GGA-PBE predicts that the point defect As_P in IrLaP [No. 109] (1 in 10) has a DOS within ~0.4 eV of E_F of 0.603 states/eV per atom.
LDA gives the point defect Cl_Se in HfTeSe [No. 156] (1 in 9) a DOS within ~0.4 eV of E_F of 0.253 states/eV per atom.